First-principles data

At the DFT-HSE06 level, orthorhombic RbSr2TaO5 [Immm, no. 71] (at the lattice parameters of RbBa2TaO5) shows a calculated band gap of 4.68 eV.
At the HISS level, HfZr3Ag2 [P4mm] shows a calculated band gap of 0.00 eV.
According to DFT-HSE06, ZnTlAlSe3Te [P1] has a calculated band gap of 1.41 eV.
According to r2SCAN+SOC, trigonal Hg4SiGe3Te4 [P3m1, no. 156] (ε_biax = -2.25% in the (0001) plane, all other strains zero) has a calculated band gap of 0.00 eV.
According to HISS+SOC, orthorhombic Cs4AgI3 [Cmmm, no. 65] (at p = 4 GPa) has a calculated band gap of 1.95 eV.
According to optB88-vdW, tetragonal Mg2HgZnS4 [P-4m2, no. 115] has a calculated band gap of 1.74 eV.
According to DFT-HSE06, monoclinic CsAuO2 [C2/m, no. 12] has a calculated band gap of 2.74 eV.
According to DFT-HSE06, cubic KBaAs [F-43m, no. 216] (at the lattice parameters of KBaP) has a calculated band gap of 1.69 eV.
According to PBEsol+DMFT, In2CuGa3O6 [C2/m] (-3% biaxial strain in the (001) plane) has a calculated band gap of 0.00 eV.
At the HSE03 level, monoclinic HfZrGe2O8 [Cm, no. 8] shows a calculated band gap of 5.25 eV.
According to r2SCAN+D3(BJ), orthorhombic Sr2MgAs2 [Cmc21, no. 36] has a calculated band gap of 1.58 eV.
At the BLYP level, orthorhombic SrCu2O3 [Cmmm, no. 65] shows a calculated band gap of 0.00 eV.
At the DFT-HSE06 level, monoclinic HgCN2 (mercuric cyanamide) [P21/c, no. 14] (ε_biax = +3% in the (010) plane, all other strains zero) shows a calculated band gap of 3.24 eV.
According to GW (G0W0@r2SCAN), ZnAlAsO [Pca21] has a calculated band gap of 1.62 eV.
At the HISS level, tetragonal CoGa2Se4 [I-42m, no. 121] (biaxial ε∥ = +0.75%, (001) plane) shows a calculated band gap of 2.76 eV.
According to BLYP+D3, tetragonal Cs2PoI6 [I4/m, no. 87] (biaxial ε∥ = +4.5%, (001) plane) has a calculated band gap of 1.16 eV.
According to DFT-r2SCAN, rhombohedral TaSiC2 [R3m, no. 160] has a calculated band gap of 0.00 eV.
In the lab, In0.5Ga0.5P (alloy, F-43m) shows a band gap of 1.9 eV (298 K, direct, random alloy (disordered Ga/In)). According to DFT-HSE06, tetragonal ordered In0.5Ga0.5P [P-4m2, no. 115] ((3,3) superlattice) has a calculated band gap of 1.84 eV.
According to DFT-r2SCAN, tetragonal Cs2AlCl5 [I4mm, no. 107] has a calculated band gap of 4.94 eV.
According to DFT-r2SCAN, orthorhombic BiInO3 (bismuth indate) [Pnma, no. 62] has a calculated band gap of 3.00 eV.
At the r2SCAN+rVV10 level, tetragonal Au3ZnAl2 [P4/mmm, no. 123] shows a calculated band gap of 0.00 eV.
At the DFT-r2SCAN level, Zr3Sb [Pm-3m] shows a calculated band gap of 0.00 eV.
At the revPBE0 level, hexagonal ordered Ge0.5Si0.5C [P-6m2, no. 187] ([1-100] axis strained by +1.5%, remaining dimensions unchanged) shows a calculated band gap of 2.87 eV.
At the DFT-r2SCAN level, RbBiSTe [R3m] (on the lattice of CsBiSTe) shows a calculated band gap of 1.64 eV.